First-principles data

monoclinic GeMgO3 in P2_1/m, #11, two-dimensional (2D) nanosheet, 1-layer-thick film; HSE06+D3; ⟨d_NN⟩ 1.788 Å; thickness between the outermost atoms 6.303 Å; lattice constant a 2.978 Å; cell length b 5.477 Å
hexagonal Cu3Mg3Y in P6_3/m, #176, (0001) face, film thickness 8.7 Å; DFT (r2SCAN); ⟨d_NN⟩ 2.586 Å; extent of the slab's atomic coordinates along the surface normal 7.205 Å; minimum atomic pair distance r_min 2.418 Å
hexagonal YZr3 in P6_3/mmc, #194, (10-10) face, film thickness 11.4 Å; DFT (r2SCAN); ⟨d_NN⟩ 3.155 Å; extent of the slab's atomic coordinates along the surface normal 9.808 Å; minimum atomic pair distance r_min 3.100 Å
orthorhombic FeV11 in Immm, #71, (001) face, film thickness 6.2 Å; DFT (r2SCAN); ⟨d_NN⟩ 2.485 Å; extent of the slab's atomic coordinates along the surface normal 4.071 Å; minimum atomic pair distance r_min 2.461 Å
RuZn2Si in P63/mmc, (10-10) surface, 3.4 Å film; DFT (r2SCAN); ⟨d_NN⟩ 2.342 Å; extent of the slab's atomic coordinates along the surface normal 2.929 Å; minimum atomic pair distance r_min 2.185 Å
MgAlB4 in P6/mmm, (11-20) surface, 6.1 Å film; DFT (r2SCAN); ⟨d_NN⟩ 1.900 Å; extent of the slab's atomic coordinates along the surface normal 4.829 Å; minimum atomic pair distance r_min 1.616 Å
MgNi2Al in Fm-3m, (110) surface, 8.3 Å film; DFT (r2SCAN); ⟨d_NN⟩ 2.478 Å; extent of the slab's atomic coordinates along the surface normal 6.833 Å; minimum atomic pair distance r_min 2.428 Å
trigonal CGe2Si3 in P3m1, #156, (11-20) face, film thickness 5.5 Å; DFT (r2SCAN); ⟨d_NN⟩ 2.141 Å; extent of the slab's atomic coordinates along the surface normal 4.741 Å; minimum atomic pair distance r_min 1.811 Å
hexagonal CrGe in P6/mmm, #191, (10-10) face, film thickness 18.6 Å; DFT (r2SCAN); ⟨d_NN⟩ 2.439 Å; extent of the slab's atomic coordinates along the surface normal 17.34 Å; minimum atomic pair distance r_min 2.295 Å
La3Au2As4 in C2/m, (110) surface, 7.9 Å film; DFT (r2SCAN); ⟨d_NN⟩ 2.681 Å; extent of the slab's atomic coordinates along the surface normal 6.799 Å; minimum atomic pair distance r_min 2.517 Å
orthorhombic Pd2SbSr in Pnma, #62, (100) face, film thickness 3.9 Å; DFT (r2SCAN); ⟨d_NN⟩ 2.719 Å; extent of the slab's atomic coordinates along the surface normal 2.538 Å; minimum atomic pair distance r_min 2.604 Å
W2Al in P-3m1, (11-20) surface, 11.1 Å film; DFT (r2SCAN); ⟨d_NN⟩ 2.623 Å; extent of the slab's atomic coordinates along the surface normal 9.088 Å; minimum atomic pair distance r_min 2.557 Å
tetragonal AsF2OSbSr2Ti2 in I4mm, #107, (100) face, film thickness 6.1 Å; DFT (r2SCAN); ⟨d_NN⟩ 2.326 Å; extent of the slab's atomic coordinates along the surface normal 4.299 Å; minimum atomic pair distance r_min 1.944 Å
tetragonal ordered PbSe0.5Te0.5 in I4_1/amd, #141, (100) face, film thickness 12.6 Å; hybrid DFT (HSE06); ⟨d_NN⟩ 2.950 Å; extent of the slab's atomic coordinates along the surface normal 9.924 Å; minimum atomic pair distance r_min 2.855 Å
triclinic Br6Li2MnTl in P-1, #2, (100) face, film thickness 10.4 Å; DFT (r2SCAN); ⟨d_NN⟩ 2.585 Å; extent of the slab's atomic coordinates along the surface normal 10.33 Å; minimum atomic pair distance r_min 2.464 Å
tetragonal GaSb2Ti5 in I4/mcm, #140, (101) face, film thickness 9.2 Å; DFT (r2SCAN); ⟨d_NN⟩ 2.697 Å; extent of the slab's atomic coordinates along the surface normal 7.940 Å; minimum atomic pair distance r_min 2.598 Å
monoclinic GeS3Si in P2_1/c, #14, two-dimensional (2D) nanosheet, 2 layers thick; r²SCAN+rVV10; ⟨d_NN⟩ 2.179 Å; thickness between the outermost atoms 13.66 Å; average interlayer distance d 6.790 Å
monoclinic AuCuNi3Sn2 in Cm, #8, (010) face, film thickness 9.8 Å; DFT (r2SCAN); ⟨d_NN⟩ 2.457 Å; extent of the slab's atomic coordinates along the surface normal 8.148 Å; minimum atomic pair distance r_min 2.328 Å
tetragonal CdGeK2Se4 in I-42m, #121, (001) face, film thickness 13.6 Å; hybrid DFT (HSE06); ⟨d_NN⟩ 2.617 Å; extent of the slab's atomic coordinates along the surface normal 13.33 Å; minimum atomic pair distance r_min 2.327 Å
trigonal KRhSe2 in P-3m1, #164, (10-10) face, film thickness 6.6 Å; hybrid DFT (HSE06); ⟨d_NN⟩ 2.610 Å; extent of the slab's atomic coordinates along the surface normal 5.209 Å; minimum atomic pair distance r_min 2.402 Å
tetragonal Ba3Ni2O6 in I4/mmm, #139, (101) face, film thickness 3.8 Å; DFT (r2SCAN); ⟨d_NN⟩ 2.066 Å; extent of the slab's atomic coordinates along the surface normal 2.681 Å; minimum atomic pair distance r_min 1.828 Å
Sb2SSeI2 in Pm, sheet, 3 layers; rVV10; ⟨d_NN⟩ 2.849 Å; thickness between the outermost atoms 17.70 Å; average interlayer distance d 6.814 Å
GeMnY, (001) slab, thickness: approx. 14 Å, indexing: ordered cell, substitution: Ga for outermost Y; DFT (PBEsol); ⟨d_NN⟩ 2.601 Å; thickness between the outermost atoms 10.63 Å; separation between a replacement atom and the closest atom in the rest of the thin film 2.551 Å
tetragonal Ag2BeS4Sn in I-42m, #121, (100) face, film thickness 5.2 Å; hybrid DFT (HSE06); ⟨d_NN⟩ 2.262 Å; extent of the slab's atomic coordinates along the surface normal 4.638 Å; minimum atomic pair distance r_min 2.129 Å
monoclinic Pb3S4Sn in P2_1/m, #11, (010) face, film thickness 10.3 Å; hybrid DFT (HSE06); ⟨d_NN⟩ 2.637 Å; extent of the slab's atomic coordinates along the surface normal 8.225 Å; minimum atomic pair distance r_min 2.421 Å
rhombohedral LuO3Y in R3c, #161, (11-20) face, film thickness 11.4 Å; hybrid DFT (HSE06); ⟨d_NN⟩ 2.171 Å; extent of the slab's atomic coordinates along the surface normal 10.02 Å; minimum atomic pair distance r_min 2.117 Å
orthorhombic Ba2In4IrPd in Amm2, #38, (010) face, film thickness 9.0 Å; DFT (r2SCAN); ⟨d_NN⟩ 2.799 Å; extent of the slab's atomic coordinates along the surface normal 7.169 Å; minimum atomic pair distance r_min 2.686 Å
orthorhombic AsCZr3 in Cmcm, #63, (110) face, film thickness 6.6 Å; DFT (r2SCAN); ⟨d_NN⟩ 2.291 Å; extent of the slab's atomic coordinates along the surface normal 5.559 Å; minimum atomic pair distance r_min 2.090 Å
Cu2NiTi, (010) slab, thickness: approx. 8 Å, indexing: ordered cell, substitution: Ag for outermost Cu; DFT (PBEsol); ⟨d_NN⟩ 2.425 Å; thickness between the outermost atoms 6.492 Å; separation between a replacement atom and the closest atom in the rest of the thin film 2.570 Å
monoclinic Mo3S3SeTe2 in Cm, #8, two-dimensional (2D) nanosheet, 2 layers thick; HSE06+D3; ⟨d_NN⟩ 2.465 Å; thickness between the outermost atoms 10.39 Å; average interlayer distance d 6.773 Å
SrY2F8 in C2, (001) surface, 5.1 Å film; hybrid DFT (HSE06); ⟨d_NN⟩ 2.201 Å; extent of the slab's atomic coordinates along the surface normal 5.203 Å; minimum atomic pair distance r_min 2.098 Å
Al3Nb2Ru, (10-10) slab, thickness: approx. 13 Å, indexing: ordered cell, substitution: Ge for outermost Al; DFT (PBEsol); ⟨d_NN⟩ 2.607 Å; thickness between the outermost atoms 12.14 Å; separation between a replacement atom and the closest atom in the rest of the thin film 2.477 Å